* InP (F-43m), Sn_P at the ISF on the (111) plane, charge state -1, relative to its bulk site on the lower-energy side of the polar fault: r2SCAN (VASP) (remark: not checked against measurements; uncertain by about 0.005 eV from the potential step across the fault) segregation energy E_seg (negative if favourable) in locally hexagonal stacking, 0.4 Å from the fault centre on the anion-face side 0.017 eV, relative energy of the site with local hexagonal stacking 3.0 Å from the fault midplane on the cation-face side 0.027 eV, E_site (cubic stacking, 3.9 Å from the fault midplane toward the anion face) 0.006 eV, E_site (cubic stacking, 10.7 Å from the fault midplane toward the anion face) 0.000 eV
* Si (Fd-3m), sodium interstitial at an intrinsic-type stacking fault with (111) fault plane, defect charge +1, most favorable bulk site taken as zero: PBEsol on rescaled r2SCAN geometries (VASP) (remark: not checked against measurements) E_seg (1.6 Å from the fault midplane, coordinated by 6 Si) -0.702 eV
* GaAs (F-43m), interstitial H atom at a coherent twin interface on the (111) plane, rotation-type twin boundary, +1 charge state, with respect to its preferred bulk site on the energetically favored side of the polar interface: PBEsol on rescaled r2SCAN geometries (VASP) (remark: not checked against measurements; uncertain by about 0.005 eV from the potential step across the fault) relative energy of the site coordinated by 1 As, 0.1 Å from the fault centre towards the cation-terminated face -0.058 eV
* Ge (P63/mmc), Hf on Ge's site at the I3 (T2) stacking fault on (0001), charge 0, relative to its site in the bulk: r2SCAN (VASP) (remark: not checked against measurements) segregation energy in a hexagonally stacked layer 1.2 Å from the fault centre 0.103 eV, segregation energy in a cubic-stacked layer 2.1 Å from the fault centre 0.148 eV, segregation energy in a cubic-stacked layer 4.5 Å from the fault centre 0.146 eV, segregation energy in a hexagonally stacked layer 5.3 Å from the fault centre 0.088 eV, segregation energy in a hexagonally stacked layer 11.1 Å from the fault centre -0.001 eV
* Al (Fm-3m), P on Al's site at the coherent twin boundary on (111), relative to its site in the bulk: RPBE on rescaled r2SCAN geometries (VASP) (remark: not checked against measurements; a lower structure may be missing) segregation energy in a hexagonally stacked layer 0.0 Å from the fault centre -0.052 eV, segregation energy in a cubic-stacked layer 2.3 Å from the fault centre -0.065 eV
* SiC (F-43m), Zr_Si at the ISF on the (111) plane, charge state 0, relative to its bulk site: HSE06 on r2SCAN geometries (VASP) (remark: not checked against measurements) relative energy of the site with local hexagonal stacking 0.3 Å from the fault midplane on the cation-face side -0.235 eV, segregation energy E_seg (negative if favourable) in locally hexagonal stacking, 2.2 Å from the fault centre on the anion-face side -0.011 eV, E_seg (cubic stacking, 2.8 Å from the fault midplane toward the cation face) -0.232 eV
* GaP (F-43m), Tl_Ga at the ISF on the (111) plane, charge state 0, relative to its bulk site: PBEsol on rescaled r2SCAN geometries (VASP) (remark: not checked against measurements) relative energy of the site with local hexagonal stacking 0.4 Å from the fault midplane on the cation-face side -0.032 eV, segregation energy E_seg (negative if favourable) in locally hexagonal stacking, 2.8 Å from the fault centre on the anion-face side -0.026 eV